Computed values

compound & system & method & remark & result \\
\hline
amorphous InGaZnO4 of low density (4.75 g/cm³) & O atom (bonded to 2 Ga and 2 Zn; to 1 Ga and 2 Zn without the defect; 2.94 Å from the defect) at an O vacancy holding two H (charge 0; as two H on metals; the missing O was bonded to 2 In and 1 Ga; nearest metals Ga at 1.7 Å, In at 2.0 Å, In at 2.4 Å, Ga at 3.3 Å and Zn at 3.8 Å) & DFT-r2SCAN & such values missed their lab check; a learned potential made the glass; the sign means little, as η is near 1 & oxygen-17 quadrupolar coupling C_Q 2.93 MHz; electric field gradient asymmetry parameter 0.99 \\
amorphous In-Ga-Zn oxide (In:Ga:Zn = 10:1:1) & O atom (bonded to 3 In; to 4 In without the defect; 2.93 Å from the defect) at an O vacancy holding one H (charge +1; as H on metal; the missing O was bonded to 3 In; nearest metals In at 2.0 Å, In at 2.3 Å, In at 2.4 Å, In at 3.1 Å and In at 3.6 Å) & DFT-r2SCAN & such values missed their lab check; a learned potential made the glass & oxygen-17 quadrupolar coupling C_Q 2.74 MHz; electric field gradient asymmetry parameter 0.83 \\
amorphous InGaZnO_x (In/Ga/Zn molar ratio 2/1/1) & O atom (bonded to 2 In, 1 Ga and 1 Zn; 3.27 Å from the defect) at an O vacancy holding two H (charge +2; as one H on metal and a hydroxyl; the missing O was bonded to 1 In, 1 Ga and 2 Zn; nearest metals In at 1.8 Å, Zn at 2.0 Å, Zn at 2.2 Å, Ga at 2.4 Å and Zn at 3.6 Å) & LAK on r2SCAN geometries & such values missed their lab check; a learned potential made the glass & oxygen-17 quadrupolar coupling C_Q -3.10 MHz \\
amorphous InGaZnO_x (In/Ga/Zn molar ratio 1/3/2) & O atom (bonded to 1 In, 1 Ga and 1 Zn; 3.45 Å from the defect) at an O vacancy (charge 0; the missing O was bonded to 2 In, 1 Ga and 1 Zn; nearest metals In at 1.8 Å, In at 1.9 Å, Ga at 2.2 Å, Zn at 2.5 Å and Ga at 3.6 Å) & LAK on r2SCAN geometries & such values missed their lab check; a learned potential made the glass & oxygen-17 quadrupolar coupling C_Q 4.50 MHz \\
amorphous InGaZnO_x (In/Ga/Zn molar ratio 2/3/1) & O atom (bonded to 3 Ga and 1 Zn at 1.91 to 2.11 Å), sample 1, generated by quenching, no defect introduced & LAK on r2SCAN geometries & such values missed their lab check; a learned potential made the glass & oxygen-17 quadrupolar coupling C_Q 2.37 MHz \\
amorphous Ga2O3 & O atom (bonded to 2 Ga at 1.77 to 1.80 Å), defect-free, quenched sample 1 & r2SCAN with semicore states & such values missed their lab check; a learned potential made the glass & oxygen-17 quadrupolar coupling C_Q -7.38 MHz \\